{"formula": "trigonal Pd2Al3", "sg": "No. 164", "case": "free-standing 1.03 nm diameter [10-10] nanowire, 38 atoms per repeat, as Al22Pd16", "xc": "DFT (r2SCAN)", "fraction of bulk bonds broken in the ideal cut (bond cutoff 3.08 Å) [%]": 23, "proportion of under-coordinated atoms in the unrelaxed, as-cut geometry [%]": 74}
{"formula": "TaN", "sg": "Fm-3m", "case": "free-standing 1.02 nm diameter [110] nanowire, 24 atoms per repeat, as Ta12N12", "xc": "DFT (r2SCAN)", "fraction of bulk bonds broken in the ideal cut (bond cutoff 2.64 Å) [%]": 21, "proportion of under-coordinated atoms in the unrelaxed, as-cut geometry [%]": 58}
{"formula": "tetragonal Pt2Si", "sg": "No. 139", "case": "free-standing 0.77 nm diameter [100] nanowire, 12 atoms per repeat, as Pt8Si4", "xc": "DFT (r2SCAN)", "fraction of bulk bonds broken in the ideal cut (bond cutoff 2.97 Å) [%]": 29, "proportion of under-coordinated atoms in the unrelaxed, as-cut geometry [%]": 75}
{"formula": "cubic OsSi", "sg": "No. 221", "case": "free-standing 1.18 nm diameter [110] nanowire, 36 atoms per repeat, as Os18Si18", "xc": "DFT (r2SCAN)", "fraction of bulk bonds broken in the ideal cut (bond cutoff 3.05 Å) [%]": 22, "proportion of under-coordinated atoms in the unrelaxed, as-cut geometry [%]": 67}
{"formula": "tetragonal Mo2N", "sg": "No. 141", "case": "free-standing 0.93 nm diameter [100] nanowire, 24 atoms per repeat, as Mo16N8", "xc": "DFT (r2SCAN)", "fraction of bulk bonds broken in the ideal cut (bond cutoff 2.51 Å) [%]": 17, "proportion of under-coordinated atoms in the unrelaxed, as-cut geometry [%]": 50}
{"formula": "hexagonal TaSi2", "sg": "No. 180", "case": "free-standing 0.59 nm diameter [2-1-10] nanowire, 9 atoms per repeat, as Ta3Si6", "xc": "DFT (r2SCAN)", "fraction of bulk bonds broken in the ideal cut (bond cutoff 3.13 Å) [%]": 40, "proportion of under-coordinated atoms in the unrelaxed, as-cut geometry [%]": 100}
{"formula": "tetragonal W2N", "sg": "No. 141", "case": "free-standing 0.46 nm diameter [100] nanowire, 6 atoms per repeat, as W4N2", "xc": "DFT (r2SCAN)", "fraction of bulk bonds broken in the ideal cut (bond cutoff 2.53 Å) [%]": 33, "proportion of under-coordinated atoms in the unrelaxed, as-cut geometry [%]": 67}